Simulation summary

r2SCAN run on hexagonal Li6WAs4 [P63mc] finished: average Bader volume of Li = 4.0 Å^3, average Bader volume of W = 19.2 Å^3, average Bader volume of As = 42.0 Å^3